Al2Sc [Fd-3m, No. 227], unsupported (111) film with a thickness of 0.65 nm, made, 5 atomic layers thick, Al surface and Sc subsurface layers on each side, 1.64 Å apart before relaxation | r2SCAN (remark: this method missed its lab check on elements' work functions) | work function 4.50 eV
amorphous 2:1:3 indium-gallium-zinc oxide, O atom (bonded to 2 In and 1 Ga; 2.60 Å from the defect) at an O vacancy holding two H (charge +2; as one H on metal and a hydroxyl; the missing O was bonded to 3 In and 1 Zn; nearest metals In at 2.0 Å, Zn at 2.3 Å, In at 2.4 Å, In at 2.8 Å and Zn at 2.8 Å) | LAK on r2SCAN geometries (remark: such values missed their lab check; a learned potential made the glass) | quadrupole coupling C_Q of ¹⁷O 4.08 MHz
amorphous Ga-Zn oxide (Ga:Zn = 1:1), Zn atom (bonded to 4 O at 1.93 to 2.09 Å), defect-free, quenched sample 5 | HSE06 on r2SCAN geometries (remark: such values missed their lab check; a learned potential made the glass) | quadrupole coupling C_Q of ⁶⁷Zn 21.9 MHz
Se on the site of a dangling-bond As bonded to one As, one Ga and one In, near the Al2O3/As-terminated In0.5Ga0.5As(001) interface, 0.9 Å below the upper Al2O3/As-terminated In0.5Ga0.5As(001) interface (interface 1), in the In0.5Ga0.5As | HISS (remark: one site in one model; shallow levels aren't counted; includes a wider rearrangement of the stack) | stable charge with the Fermi level at the VBM of In0.5Ga0.5As 0.00 e | stable charge with the Fermi level at the CBM of In0.5Ga0.5As -2 e